First-principles data

crystal & space group & system & method & remark & result \\
\hline
InGa2AlO6 & C2/c & - & r2SCAN & - & theoretical energy gap 2.8 eV \\
Sc3CrO6 & R-3 & - & r2SCAN+U & - & volume 11 Å^3/atom \\
Ta8Rh & No. 148 & (10-11)-oriented surface & r2SCAN & - & surface energy γ 2.8 J m-2 \\
hexagonal tripotassium bismuthide & No. 194 & - & optB86b-vdW & - & theoretical energy gap 0.1 eV \\
Mg2NiZn3 & No. 166 & - & r2SCAN+rVV10 & 69% if the elements aren't told apart & relative area of the most exposed facet family in the Wulff construction 33 % \\
Er2CoAl4Ge2 & No. 139 & - & r2SCAN & - & density ρ 6.66 g/cm3; energy relative to competing phases -54 meV per atom; density of states at the Fermi level 0.19 per eV per atom \\
Cd3ZnO4 & No. 31 & - & DD-RSH-CAM with spin-orbit coupling & - & theoretical DD-RSH-CAM minimum direct gap minus fundamental gap 0.00 eV \\
PtIn32As7P24 & No. 35 & - & r2SCAN+rVV10 & - & net magnetization 0.0 μB/atom \\
La2Sn2O7 & Fd-3m & - & HSE06 with spin-orbit coupling where it matters, over all directions & - & conduction-band effective mass 0.35 m_e \\
TmHg & No. 221 & - & r2SCAN & - & heat of formation -0.6 eV/atom \\
Co36O37 & No. 8 & - & r2SCAN+U & - & net magnetization 1.5 μB/atom \\
TaGa & No. 63 & - & r2SCAN & - & density ρ 12.87 g/cm3; energy relative to competing phases 52 meV per atom; E_coh 5.67 eV/atom; density of states at the Fermi level 0.21 per eV per atom \\
TiNbTc2 & No. 225 & (221)-oriented surface & r2SCAN+rVV10 & - & surface energy γ 3.4 J m-2 \\
Ca4As2Te & No. 122 & - & r2SCAN+rVV10 & - & heat of formation -1.6 eV/atom \\
Ca4Cd3Pb & No. 139 & - & r2SCAN+rVV10 & - & net magnetization 0.0 μB/atom \\
Mg2ZnO3 & P-3m1 & (10-12) surface & r2SCAN+rVV10 & - & surface energy γ 1.2 J m-2 \\